Simulation summary

crystal, symmetry, system, theory, remark, result
Pt2GeSi (100) surface, "Pmn21, no. 31", 7.3-Å-thick slab, DFT (PBE), -, surface energy per unit area 1.24 J m⁻²
GeSi5C5Sn, "P3m1, no. 156", "neutral Si vacancy (VSi) (site 2 of 5), periodic cell with 36 atoms", GFN1-xTB (tight binding), -, mean density of states in a window of roughly ±0.4 eV centred on E_F 0.242 states/eV per atom
MnAl (110) surface, "P4/mmm, no. 123", 7.7-Å-thick slab, DFT-LDA, -, mean density of states in a window of roughly ±0.2 eV centred on E_F 0.897 states/eV per atom; spin polarization near the Fermi level -13.96 %; largest on-site spin moment 3.183 Bohr magnetons
HfTaNbC3, "P3m1, no. 156", "neutral Nb vacancy (VNb), pure-element reservoirs, 24-atom supercell", DFT-LDA, doubtful: it includes the strain energy of another functional's geometry, E_f 6.54 eV